Calculated properties

| Formula | Space group | Case | Functional | Remark | Result |
|---|---|---|---|---|---|
| YB12 | Fm-3m | - | r2SCAN | - | transparency bandwidth above the lowest plasmon energy 0.00 eV; width of the photon-energy interval showing hyperbolic behaviour 0.00 eV; chroma C* 5; perceptual lightness L* 64; redness (a*) -2; b* value -5 |
| Ge2 Sr1 Zn1 | Cmcm, orthorhombic | - | r2SCAN | - | density 5.60 g/cm³; energy above the lowest-energy combination of other phases 19 meV/atom; cohesive energy E$_c$ 3.21 eV/atom; D(E$_F$) 0.26 per eV per atom |
| Au2 O10 Se3 | Cmc2$_1$, orthorhombic | - | HSE06+D3 | - | theoretical energy gap 2.74 eV |
| Be2 Ge1 P4 Si1 | I$\bar{4}$, tetragonal | - | HSE06 | - | theoretical minimum vertical gap between the valence and conduction bands 1.93 eV |
| Br6 Gd1 K1 Na2 | R3, rhombohedral | - | HSE06, on the structure from r2SCAN+rVV10 | - | ε$_∞$ 2.83 |
| orthorhombic GeS | Pnma | temperature: 300, mass of: S, mass: 72.6 | Boltzmann equation in r2SCAN+rVV10, with S's mass set to 72.6 | - | coherence fraction κ$_C$/(κ$_P$ + κ$_C$) at 300 K from r2SCAN BTE calculations with one element's mass modified 3.35 %; relative weight of four-phonon processes in the scattering of heat-conducting phonons at 300 K after changing the mass of one atomic species (r2SCAN Boltzmann transport) 8.8 %; κ-weighted median phonon MFP at 300 K with mass substitution on one element (Boltzmann transport, r2SCAN meta-GGA) 21.7 nm; BTE-calculated LTC along the a axis at 300 K using r2SCAN with one element assigned a different mass 1.63 W m-1 K-1; phonon thermal conductivity along the b axis at T = 300 K from r²SCAN Boltzmann transport calculations with the mass of one atomic species modified 10.61 W m-1 K-1; c-axis lattice thermal conductivity at 300 K from the Boltzmann transport equation in r2SCAN with the atomic mass of one element altered 4.13 W m-1 K-1 |
| In1 N1 Zr3 | Pm$\bar{3}$m, cubic | - | PBEsol | - | G 10 GPa; elastic modulus 29 GPa |
| Ag2 Be1 Sn1 Te4 | I$\bar{4}$, tetragonal | - | r2SCAN+rVV10 | - | compression modulus 49 GPa |
| SrPd3O6 | Cmmm | - | r2SCAN | - | κ-weighted median phonon MFP (r2SCAN, BTE, 300 K) 155.5 nm; r2SCAN BTE 4ph share of heat-carrying phonon scattering at T = 300 K 5.8 % |
| O6 Pb1 Sr1 Te1 | P312, trigonal | - | r2SCAN | - | volume per atom 15.3 Å3/atom |
| Ag2 Ge1 Te4 Zn1 | I$\bar{4}$, tetragonal | - | r2SCAN+rVV10 | - | volume per atom 30.0 Å3/atom |
| Ga2 Mg3 P4 | C2/c, monoclinic | - | r2SCAN+rVV10 | - | ΔH$_f$ -0.55 eV/atom |
| Al2 Ga1 Ni2 | P$\bar{3}$m1, trigonal | - | Meep, on r2SCAN | - | extinction ratio of the wire grid at 193 nm 18.0 dB; wire-grid polarizer transmittance at 193 nm 31 % |
| monoclinic Nb$_6$C$_5$ | C2/m, monoclinic | - | phonons alone in r2SCAN, at 300 K | - | electron mean free path λ (300 K) 5.6 nm; electron-phonon resistivity ρ$_e$-ph at T = 300 K 34.55 uOhm cm |
| Co1 La3 Zn1 | C2/m, monoclinic | (20$\bar{1}$) face, no spin | r2SCAN | - | work function Φ 2.58 eV |
| Al9 B1 O19 Si2 | Cm, monoclinic | (001) face | r2SCAN | may be polar | surface energy γ 1.16 J m-2 |